Simulation summary

PBEsol predicts that orthorhombic Mg4Sn3 [Immm] has a lowest q = 0 optical phonon frequency ν_opt (minus sign if imaginary) of 40.59 cm⁻¹. PBEsol predicts that monoclinic PtAuF4 [C2/m] has a lowest q = 0 optical phonon frequency ν_opt (minus sign if imaginary) of -50.55 cm⁻¹. PBEsol gives tetragonal Ti6CoZn [I4/mmm] a lowest q = 0 optical phonon frequency ν_opt (minus sign if imaginary) of 102.5 cm⁻¹. PBEsol predicts that hexagonal KBaMo6Se6 [P-6] has a lowest q = 0 optical phonon frequency ν_opt (minus sign if imaginary) of 53.51 cm⁻¹. PET-OMat-S (machine-learned potential) predicts that tetragonal ZrScTi2Ni8Zn4 [I4/mmm] has a lowest q = 0 optical phonon frequency ν_opt (minus sign if imaginary) of 66.61 cm⁻¹. EAM (force field) predicts that hcp Ru [P63/mmc] (-0.8% biaxial strain in the (0001) plane) has a lowest q = 0 optical phonon frequency ν_opt (minus sign if imaginary) of 151.6 cm⁻¹. r2SCAN gives trigonal Cd5ZnS4Te2 [P3m1] a lowest q = 0 optical phonon frequency ν_opt (minus sign if imaginary) of 18.71 cm⁻¹. SevenNet-l3i5+D3(BJ) (machine-learned potential) predicts that Y2ScInO6 [R-3] has a lowest q = 0 optical phonon frequency ν_opt (minus sign if imaginary) of 151.9 cm⁻¹. SevenNet-0 (machine-learned potential) predicts that rhombohedral Fe2Sb3 [R-3c] (remark: doubtful: it relaxed to a cell whose proportions differ from the given one's by over 8%) has a lowest q = 0 optical phonon frequency ν_opt (minus sign if imaginary) of 56.31 cm⁻¹. PET-MAD-S 1.6 (machine-learned potential) predicts that Ba2Au6AlTl5 [Pm] has a lowest q = 0 optical phonon frequency ν_opt (minus sign if imaginary) of 26.38 cm⁻¹. SevenNet-0 (machine-learned potential) predicts that monoclinic ScGaAl2N4 [C2/m] has a lowest q = 0 optical phonon frequency ν_opt (minus sign if imaginary) of 174.5 cm⁻¹. PET-OMAD-S (machine-learned potential) gives rhombohedral Cd2Sn2S3Se [R-3m] a lowest q = 0 optical phonon frequency ν_opt (minus sign if imaginary) of 52.10 cm⁻¹. SevenNet-0 (machine-learned potential) predicts that cubic ZrNbF6 [Fm-3m] has a lowest q = 0 optical phonon frequency ν_opt (minus sign if imaginary) of -36.38 cm⁻¹. vdW-DF predicts that tetragonal ZrSiS [P4/nmm] (ε_biax = -3% in the (110) plane) has a lowest q = 0 optical phonon frequency ν_opt (minus sign if imaginary) of 124.7 cm⁻¹. PBEsol gives hexagonal Pd5AuSn3 [P63/mcm] a lowest q = 0 optical phonon frequency ν_opt (minus sign if imaginary) of -33.60 cm⁻¹. PBEsol predicts that tetragonal MnNiGa2 [P4/mmm] has a lowest q = 0 optical phonon frequency ν_opt (minus sign if imaginary) of 142.5 cm⁻¹. PBEsol predicts that monoclinic HfV6Mn2 [C2/m] has a lowest q = 0 optical phonon frequency ν_opt (minus sign if imaginary) of 79.55 cm⁻¹. MACE-MPA-0 (machine-learned potential) gives BaSr2ZnSb2O [I4mm] a lowest q = 0 optical phonon frequency ν_opt (minus sign if imaginary) of -68.32 cm⁻¹. PET-OMat-S (machine-learned potential) predicts that orthorhombic TiCo2NiAl2 [Amm2] has a lowest q = 0 optical phonon frequency ν_opt (minus sign if imaginary) of 129.3 cm⁻¹. PBEsol gives monoclinic Ba3Pd2P4 [C2/m] a lowest q = 0 optical phonon frequency ν_opt (minus sign if imaginary) of 69.41 cm⁻¹. PET-OMat-S (machine-learned potential) gives rhombohedral Hg3ZnSTe3 [R3m] a lowest q = 0 optical phonon frequency ν_opt (minus sign if imaginary) of 16.70 cm⁻¹. HSE06 gives tetragonal Ta2Re [I4/mmm] a lowest q = 0 optical phonon frequency ν_opt (minus sign if imaginary) of 161.5 cm⁻¹. MACE-MPA-0 (machine-learned potential) gives Ba3GeO4 [P4/mmm] a lowest q = 0 optical phonon frequency ν_opt (minus sign if imaginary) of -316.5 cm⁻¹. PBEsol gives tetragonal ScAgSi2 [P4/nmm] a lowest q = 0 optical phonon frequency ν_opt (minus sign if imaginary) of 93.07 cm⁻¹. PET-OMAD-S (machine-learned potential) gives tetragonal Al2GaSb2As [I4mm] a lowest q = 0 optical phonon frequency ν_opt (minus sign if imaginary) of -42.08 cm⁻¹. SevenNet-0 (machine-learned potential) gives orthorhombic PbSnMgSe3 [Imm2] a lowest q = 0 optical phonon frequency ν_opt (minus sign if imaginary) of 24.08 cm⁻¹. rVV10 gives C10H18Br2N4S2Sn [P-1] (at 6 GPa) (remark: doubtful: the cell's symmetry or starting geometry may have kept it from a lower structure) a lowest q = 0 optical phonon frequency ν_opt (minus sign if imaginary) of -67.16 cm⁻¹. PBEsol predicts that cubic Ag4CuIn [F-43m] has a lowest q = 0 optical phonon frequency ν_opt (minus sign if imaginary) of -62.89 cm⁻¹. PET-OMat-S (machine-learned potential) predicts that WMoIr2Ru4 [Amm2] has a lowest q = 0 optical phonon frequency ν_opt (minus sign if imaginary) of 103.3 cm⁻¹. PBEsol gives Pb2OSe [P4/nmm] a lowest q = 0 optical phonon frequency ν_opt (minus sign if imaginary) of -77.84 cm⁻¹. PBEsol gives rhombohedral InAlO3 [R3c] a lowest q = 0 optical phonon frequency ν_opt (minus sign if imaginary) of 144.3 cm⁻¹, an average high-frequency dielectric constant of 4.261 and a n_avg (long-wavelength limit, mean over directions) of 2.064. PET-OMAD-S (machine-learned potential) gives hexagonal BaSrPt2Si2 [P-6m2] a lowest q = 0 optical phonon frequency ν_opt (minus sign if imaginary) of 15.19 cm⁻¹.